DFT results

| crystal | case | method | remark | log10 of the uptake rate on TiN(100) over that on Si3N4 (150 °C) |
|---|---|---|---|---|
| adsorbate-free TiN(100) versus a-Si3N4 with coverages of 4.3 NH2 nm⁻² and 4.3 NH nm⁻² | initial uptake of bis(cyclopentadienyl)ruthenium after the inhibitor trimethoxy(propyl)silane (100 Pa; a full layer wherever it stays), 10 Pa precursor partial pressure | transition-state theory on optB88-vdW//r2SCAN+rVV10 (no better than guessing on published processes) | r2SCAN+rVV10 missed its lab check on sticking probabilities; first steps on ideal surfaces, not a film's selectivity; one patch of a glass that a learned potential made; the slab has a lower form; this approach missed its lab check on selectivity | -0.3 |